First-principles data

Formula	Case	Method	Remark	Result
amorphous HfO₂ surface with an OH density of 6.7 nm⁻²	reaction O-[C3H7Cl2Si]* + HfCl4 → O-HfCl3* + [C3H7Cl2Si]Cl* at a full inhibitor layer of trichloro(propyl)silane (bound by Si(nPr)Cl3 + H* → SiC3H7Cl2* + HCl; 2.5 per nm²), less one molecule per cell,, 1.19 nm² cell	ωB97M-V//r²SCAN+rVV10	not checked against measurements; one patch of a glass that a learned potential made	reaction energy before product desorption, relative to the separated reactants -0.65 eV
Si(100) (2×1) reconstructed surface with every dimer atom capped by one H	reaction Si-H* + MoO2(acac)2 → Si-(MoO2(acac)2·H)* (MoO2(acac)2 = bis(acetylacetonato)dioxomolybdenum), 2.36 nm² cell	optB88-vdW//r²SCAN+rVV10	not checked against measurements; the path was followed in a higher electronic state	reaction energy before product desorption, relative to the separated reactants -1.40 eV
bare Ru(0001)	reaction [C4H7O]* + HfCp2Me2 → Me* + [C4H7O]Hf(C5H5)2Me* (HfCp2Me2 = bis(cyclopentadienyl)dimethylhafnium) at a full inhibitor layer of butanal (bound by butanal → C4H7O* + ½ H2; 3.8 per nm²), less one molecule per cell,, 1.57 nm² cell	rev-vdW-DF2//r²SCAN+rVV10	not checked against measurements	reaction energy before product desorption, relative to the separated reactants -1.56 eV
bare W(110)	reaction WF6 → WF5* + F* at a full inhibitor layer of acetic acid (bound by AcOH → C2H3O2* + ½ H2; 7.4 per nm²), 1.48 nm² cell	r²SCAN+rVV10	not checked against measurements; the inhibitors move aside, over an unknown barrier	reaction energy before product desorption, relative to the separated reactants -0.01 eV
clean (111) facet of Cu	reaction Mo(PhEt)2 → C16H19Mo* + H* (by C-H scission; Mo(PhEt)2 = bis(ethylbenzene)molybdenum), 1.48 nm² cell	RPBE//r²SCAN+rVV10	not checked against measurements; a structure isn't fully relaxed	reaction energy before product desorption, relative to the separated reactants 1.77 eV
clean CoSi₂(111) terminated by a Si-Co-Si trilayer	reaction [C6H5N]H* + MoO2Cl2 → [C6H5N]MoOCl2(OH)* at a full inhibitor layer of aniline (bound by aniline → C6H6N* + H*; 3.6 per nm²), 1.10 nm² cell	optB88-vdW//r²SCAN+rVV10	not checked against measurements	reaction energy before product desorption, relative to the separated reactants -0.46 eV
α-cristobalite SiO₂(101) surface with 4.9 Cl atoms per nm²	reaction Cl* + Hf(MeCp)2Me(OMe) → OMe* + Hf(MeCp)2MeCl (Hf(MeCp)2Me(OMe) = methoxo(methyl)bis(methylcyclopentadienyl)hafnium), 1.63 nm² cell	ωB97M-V//r²SCAN+rVV10	not checked against measurements	reaction energy before product desorption, relative to the separated reactants -1.30 eV; ΔE, separated reactants → separated products -0.80 eV; ΔE_des (gaseous product) 0.50 eV
pristine (100) surface of TiN	reaction [C3H4F3S]* + MoO2Cl2 → Cl* + [C3H4F3S]MoO2Cl at a full inhibitor layer of CF3C2H4SH (bound by CF3C2H4SH → C3H4SF3* + ½ H2; 5.6 per nm²), 1.78 nm² cell	rev-vdW-DF2//r²SCAN+rVV10	not checked against measurements; in the adsorbed product the ligand only bridges to the surface; other bonds change too	reaction energy before product desorption, relative to the separated reactants -0.08 eV